Simulation summary

GGA-PBEsol predicts that P substituting for Co at the Σ9 (221)[1-10] symmetric tilt grain boundary in fluorite CoSi2 (solute coverage of one atom per 1.27 nm²) (remark: not checked against measurements) has a minimum segregation energy over all sites, relative to a substitutional site in bulk CoSi₂ (negative if bound) of -0.02 eV.